DFT results

trigonal Co<sub>7</sub>Ir<sub>3</sub> [P3m1], +1% biaxial strain in the (0001) plane by PET-OMat-S (machine-learned potential) -> volume 12.4 Å^3/atom
L10 FeNi by GGA-PBEsol -> density of states N(E) averaged over approximately E<sub>F</sub> ± 0.2 eV 0.627 states/eV per atom, Fermi-surface average of v<sub>F</sub> 4.502 10⁵ m/s, electron spin polarization in an energy window around E<sub>F</sub> -33.62 %, largest atomic spin magnetic moment 2.564 Bohr magnetons [experiment: Fe0.5Ni0.5 (alloy, Fm-3m): ordered moment = 2.54 μB (single crystal, for Fe, 300 K, disordered, neutron scattering)]
SiO2 [Fd-3m] by GGA-PBE (remark: doubtful) -> hole effective mass (harmonic mean over directions) 1.540 m_e
hexagonal NiMnP [P-62m], -1.6% biaxial strain in the (11-20) plane by GGA-PBEsol -> out-of-plane strain normal to (11-20) 1.598 %
MoSTe, ultrathin sheet by r2SCAN meta-GGA (remark: doubtful) -> valence band maximum below the vacuum level 6.10 eV
Al<sub>2</sub>SeS, ultrathin sheet, +1% biaxial strain in its plane by GGA-PBE -> CBM depth below vacuum 3.94 eV
orthorhombic Pb<sub>4</sub>SSe<sub>3</sub> [Pmm2] by rev-vdW-DF2 -> volume 28.7 Å^3/atom
monoclinic Pb<sub>8</sub>S<sub>3</sub>Se<sub>5</sub> [Pm] by HSE06 hybrid DFT -> calculated energy gap 0.80 eV
Ti2SiGe [Pmmm] by GGA-PBEsol -> formation energy per atom -0.57 eV per atom
K2SrH2Br2 [P4/mmm] by PBE+D3 (remark: doubtful: it includes the strain energy of another functional's geometry) -> formation energy per atom -1.24 eV per atom
HgZnSTe [P3m1], at 4.5 GPa by Stillinger-Weber (force field) -> lowest optical-branch frequency at the BZ center (negative for an imaginary mode) 65.38 cm⁻¹
orthorhombic Cd<sub>4</sub>MgTe<sub>5</sub> [Imm2] by MACE-MPA-0 (machine-learned potential) -> formation energy per atom -0.57 eV per atom
orthorhombic VTiO<sub>4</sub> [Cmmm], -1.2% biaxial strain in the (100) plane by DFT-LDA -> net magnetic moment μ 0.17 Bohr magnetons per atom
KLaHf2O6 [Amm2] by SevenNet-l3i5 (machine-learned potential) -> volume 14.1 Å^3/atom
hexagonal ZnNi<sub>2</sub>La [P6<sub>3</sub>/mmc], -2.4% biaxial strain in the (0001) plane by MACE-MPA-0 (machine-learned potential) -> volume 16.1 Å^3/atom
antifluorite PbMg<sub>2</sub>, +1.5% uniaxial strain along [001] by GGA-PBEsol -> lowest optical-branch frequency at the BZ center (negative for an imaginary mode) 170.7 cm⁻¹
CdF<sub>2</sub>, ultrathin sheet by DFT-LDA -> electron effective mass m* 0.55 m_e
trigonal Cd<sub>2</sub>CaP<sub>2</sub> [P-3m1], +1% biaxial strain in the (0001) plane by GLLB-SC -> electron effective mass m* 0.23 m_e
rhombohedral AlSc<sub>8</sub>BN<sub>10</sub> [R-3m] by r2SCAN+rVV10 -> calculated energy gap 0.40 eV
rhombohedral Nb<sub>2</sub>CSi [R-3m] by PET-MAD-S 1.6 (machine-learned potential) -> bulk elastic modulus 197 GPa
trigonal ZrAl<sub>4</sub>C<sub>4</sub> [P-3m1], at 16 GPa by MACE-MPA-0 (machine-learned potential) -> volume 11.1 Å^3/atom
orthorhombic Sn<sub>3</sub>Cu<sub>6</sub>Ag<sub>6</sub>Sb [Pmm2] by GGA-PBEsol -> lattice constant a 4.511 Å, unit cell dimension b 5.783 Å, unit cell dimension c 9.955 Å, density 9.632 g cm⁻³, average nearest-neighbor distance 2.748 Å, shortest Ag nearest-neighbour distance 2.693 Å
Lu3In2As5 [C2/m] by GGA-PBEsol (remark: doubtful: it includes the strain energy of another functional's geometry) -> formation energy per atom -0.79 eV per atom
T′-PdLa<sub>2</sub>O<sub>4</sub> [I4/mmm] by MACE-MPA-0 (machine-learned potential) -> formation energy per atom -2.74 eV per atom